{"formula": "reaction Ir(acac)(CO)2* + O* → Ir(acac)(CO)* + CO2* on Ir(111) precovered with 7.4 O per nm²", "case": "1.61 nm² cell, acac: acetylacetonate", "xc": "r²SCAN+rVV10//rev-vdW-DF2", "remark": "the same calculation in rev-vdW-DF2 missed its lab check on clean surfaces' barriers; the clean surface's value is doubtful; the barrier may be too low, as DFT didn't follow the whole path; the clean surface's cell may differ in width", "transition-state destabilization relative to the clean surface, both energies referenced to the gas (positive = less stable) [eV]": 2.10}
{"formula": "HCHO* → CH2* + O* on Mo(110) already carrying 1.7 × 10¹⁴ C6H6/cm²", "case": "1.75 nm² cell", "xc": "rev-vdW-DF2", "remark": "this method missed its lab check on clean surfaces' barriers; the clean surface's cell may differ in width", "transition-state destabilization relative to the clean surface, both energies referenced to the gas (positive = less stable) [eV]": 0.03}
{"formula": "the reaction RhCl3* + B* → RhCl2* + BCl* on Rh(111) precovered with 23.8 B per nm²", "case": "1.01 nm² cell", "xc": "rev-vdW-DF2", "remark": "this method missed its lab check on clean surfaces' barriers; the layer has a lower arrangement that the search missed; the barrier may be too high, as the path starts above the reactants' lowest state; the surface itself rearranges; the layer rearranges into a lower form than its reference; the clean surface's value is doubtful", "transition-state destabilization relative to the clean surface, both energies referenced to the gas (positive = less stable) [eV]": -0.46}
{"formula": "the reaction Al(CH3)2Cl* → Al(CH3)2* + Cl* on Al/Ni-terminated NiAl(110) precovered with 8.5 CO per nm²", "case": "0.94 nm² cell", "xc": "rev-vdW-DF2", "remark": "this method missed its lab check on clean surfaces' barriers; the saddle has no imaginary mode on a rigid slab; it binds differently on the clean surface", "transition-state destabilization relative to the clean surface, both energies referenced to the gas (positive = less stable) [eV]": 0.73}
{"formula": "(CH3)2NNH2* → CH3N(CH2)NH2* + H* on Ru(0001) already carrying 9.8 × 10¹⁴ CO/cm²", "case": "1.02 nm² cell", "xc": "RPBE//rev-vdW-DF2", "remark": "the layer rearranges into a higher form than its reference, and a lower one may exist", "transition-state destabilization relative to the clean surface, both energies referenced to the gas (positive = less stable) [eV]": 1.43}
{"formula": "Ni(CH2CHCH2)2* → Ni(CH2CHCH2)* + CH2CHCH2* on CH2CHCH2-precovered (1.7 nm⁻²) Ni/Si-terminated NiSi(111)", "case": "1.16 nm² cell", "xc": "rev-vdW-DF2", "remark": "this method missed its lab check on clean surfaces' barriers; the layer rearranges into a higher form than its reference, and a lower one may exist; it binds differently on the clean surface", "transition-state destabilization relative to the clean surface, both energies referenced to the gas (positive = less stable) [eV]": 0.62}
{"formula": "the reaction SiHCl3* → SiCl3* + H* on Si-terminated tetragonal MoSi2(112) precovered with 8.1 Cl per nm²", "case": "1.24 nm² cell", "xc": "r²SCAN+rVV10//rev-vdW-DF2", "remark": "the same calculation in rev-vdW-DF2 missed its lab check on clean surfaces' barriers; the layer has a lower arrangement that the search missed; the surface itself rearranges; the layer rearranges into a higher form than its reference, and a lower one may exist; may include a further rebuilding of the surface; it binds differently on the clean surface", "transition-state destabilization relative to the clean surface, both energies referenced to the gas (positive = less stable) [eV]": 1.88}
{"formula": "reaction Ti(CH3)2Cp2* + H* → Ti(CH3)2(Cp)* + CpH* on Si-terminated C54-TiSi2(111) precovered with 13.2 H per nm²", "case": "1.82 nm² cell", "xc": "optB88-vdW//rev-vdW-DF2", "remark": "the same calculation in rev-vdW-DF2 missed its lab check on clean surfaces' barriers; the layer has a lower arrangement that the search missed; the surface itself rearranges; the layer rearranges into a lower form than its reference; the search may have missed a lower arrangement of the layer; may include a further rebuilding of the surface; only an estimate, as no saddle converged; the clean surface's cell may differ in width; the clean surface's value is doubtful", "transition-state destabilization relative to the clean surface, both energies referenced to the gas (positive = less stable) [eV]": -0.44}
{"formula": "SiH3Cl(ads) → SiH2Cl(ads) + H(ads) on TaSi2(10-12) (Si termination, F precoverage 15.7 nm⁻²)", "case": "1.53 nm² cell", "xc": "r²SCAN+rVV10//rev-vdW-DF2", "remark": "the same calculation in rev-vdW-DF2 missed its lab check on clean surfaces' barriers; the layer has a lower arrangement that the search missed; the surface itself rearranges; counts from the reactant's rearranged layer; the top may be too high, as its layer is in a higher form than the reactant's; the search may have missed a lower arrangement of the layer; may include a further rebuilding of the surface; the saddle is mainly another motion than the bond's breaking; it binds differently on the clean surface", "transition-state destabilization relative to the clean surface, both energies referenced to the gas (positive = less stable) [eV]": 1.57}
{"formula": "Si3H8(ads) → SiH3SiH2SiH2(ads) + H(ads) on Mo3Si(110) (Si termination, Cl precoverage 8.9 nm⁻²)", "case": "1.35 nm² cell", "xc": "optB88-vdW//rev-vdW-DF2", "remark": "the same calculation in rev-vdW-DF2 missed its lab check on clean surfaces' barriers; the barrier may be too high, as the path starts above the reactants' lowest state; the saddle has no imaginary mode on a rigid slab; the layer rearranges into a higher form than its reference, and a lower one may exist; the barrier may be too low, as DFT didn't follow the whole path; it binds differently on the clean surface", "transition-state destabilization relative to the clean surface, both energies referenced to the gas (positive = less stable) [eV]": 3.02}
{"formula": "the reaction Co(EtCp)2* → Co(EtCp)* + (EtCp)* on Si-terminated CoSi2(111) precovered with 16.1 Si per nm²", "case": "1.49 nm² cell", "xc": "RPBE//rev-vdW-DF2", "remark": "DFT didn't follow the whole path; it binds differently on the clean surface; the clean surface's value is doubtful", "transition-state destabilization relative to the clean surface, both energies referenced to the gas (positive = less stable) [eV]": -0.16}
{"formula": "the reaction Al(CH3)2Cl* → Al(CH3)2* + Cl* on Al-terminated γ-TiAl(110) precovered with 8.8 CH3 per nm²", "case": "1.37 nm² cell", "xc": "optB88-vdW//rev-vdW-DF2", "remark": "the same calculation in rev-vdW-DF2 missed its lab check on clean surfaces' barriers; the layer has a lower arrangement that the search missed; the barrier may be too high, as the path starts above the reactants' lowest state; the saddle has no imaginary mode on a rigid slab; the surface itself rearranges; counts from the reactant's rearranged layer; the top may be too high, as its layer is in a higher form than the reactant's; the search may have missed a lower arrangement of the layer; may include a further rebuilding of the surface; the layer is metastable; it binds differently on the clean surface", "transition-state destabilization relative to the clean surface, both energies referenced to the gas (positive = less stable) [eV]": 2.21}
{"formula": "the reaction TiBr4* → TiBr3* + Br* on Al-terminated Al3Ti(110) precovered with 7.1 CH3 per nm²", "case": "1.4 nm² cell", "xc": "RPBE//rev-vdW-DF2", "remark": "the layer has a lower arrangement that the search missed; the search may have missed a lower arrangement of the layer; the layer is metastable; getting through the layer probably has a higher barrier; it binds differently on the clean surface; the clean surface's value is doubtful", "transition-state destabilization relative to the clean surface, both energies referenced to the gas (positive = less stable) [eV]": 4.49}
{"formula": "reaction Ni(CH2CHCH2)2* → Ni(CH2CHCH2)(CH2CHCH)* + H* on Ni-terminated δ-Ni2Si(100) (axes b < a < c) precovered with 6.7 CH3 per nm²", "case": "1.05 nm² cell", "xc": "RPBE//rev-vdW-DF2", "remark": "the surface itself rearranges; the layer rearranges into a higher form than its reference, and a lower one may exist; getting through the layer probably has a higher barrier; it binds differently on the clean surface", "transition-state destabilization relative to the clean surface, both energies referenced to the gas (positive = less stable) [eV]": 3.10}
{"formula": "the reaction SiH2Cl2* → SiHCl2* + H* on Si-terminated NiSi2(111) precovered with 8.7 Cl per nm²", "case": "1.15 nm² cell", "xc": "r²SCAN+rVV10//rev-vdW-DF2", "remark": "the same calculation in rev-vdW-DF2 missed its lab check on clean surfaces' barriers; the surface itself rearranges; it binds differently on the clean surface", "transition-state destabilization relative to the clean surface, both energies referenced to the gas (positive = less stable) [eV]": 1.56}
{"formula": "reaction Ru(Me-amd)2(CO)2* → Ru(CH3NC(CH3)NCH2)(Me-amd)(CO)2* + H* on Al-terminated RuAl(100) precovered with 14.9 Al per nm²", "case": "1.61 nm² cell, Me-amd: N,N'-dimethylacetamidinate", "xc": "rev-vdW-DF2", "remark": "this method missed its lab check on clean surfaces' barriers; the surface itself rearranges; the layer is metastable; it binds differently on the clean surface", "transition-state destabilization relative to the clean surface, both energies referenced to the gas (positive = less stable) [eV]": -0.10}
{"formula": "the reaction ScBr3* → ScBr2* + Br* on Al/Sc-terminated Al3Sc(111) precovered with 5.2 C2H5 per nm²", "case": "1.16 nm² cell", "xc": "optB88-vdW//rev-vdW-DF2", "remark": "the same calculation in rev-vdW-DF2 missed its lab check on clean surfaces' barriers; the layer rearranges into a higher form than its reference, and a lower one may exist; getting through the layer probably has a higher barrier; it binds differently on the clean surface", "transition-state destabilization relative to the clean surface, both energies referenced to the gas (positive = less stable) [eV]": 1.92}
{"formula": "reaction SiH2I2* → SiH2I* + I* on Si-terminated IrSi(011) (axes b < a < c) precovered with 4.4 PF3 per nm²", "case": "1.57 nm² cell", "xc": "r²SCAN+rVV10//rev-vdW-DF2", "remark": "the same calculation in rev-vdW-DF2 missed its lab check on clean surfaces' barriers; it binds differently on the clean surface; the clean surface's value is doubtful", "transition-state destabilization relative to the clean surface, both energies referenced to the gas (positive = less stable) [eV]": 1.33}